[DFT (PBE)] LiNiO6Cl in P312: a-axis lattice constant = 4.683 Å, c lattice constant = 4.724 Å, theoretical density = 3.648 g/cm^3, average nearest-neighbor distance = 1.768 Å, minimum first-shell distance around Li = 2.222 Å, maximum first-shell bond length around lithium = 2.222 Å
[DFT-LDA] Y2CoAgBi2 in R3m, biaxial ε_∥ = +2%, (0001) plane: calculated lowest direct bandgap = 0.215 eV